Computed values

r2SCAN meta-GGA predicts that LiMnRhO4 in Imma (element: Li) has an average binding energy of the Li atoms of 4.49 eV per atom, an average open-circuit voltage (OCV) for full lithium removal of 4.49 V, a volume change upon lithium uptake relative to the lithium-free structure of 0.3 %, an energy above competing phases after complete Li removal of 179 meV/atom and an average voltage for complete lithium deintercalation of 4.49 V.